Calculated properties

| crystal | space group | case | functional | remark | lowest optical phonon at the zone centre (negative if imaginary) [cm⁻¹] |
|---|---|---|---|---|---|
| Au3Fe | No. 12 | - | EAM (force field) | - | 62.50 |
| Ag2BiAsSnS6 | P312 | - | MACE-MPA-0 (machine-learned potential) | - | -74.20 |
| LaAlInN3 | No. 156 | at the lattice parameters of YAlInN3 | DFT-PBEsol | - | 70.89 |
| VTiSi | No. 216 | - | DFT-r2SCAN | doubtful | 194.1 |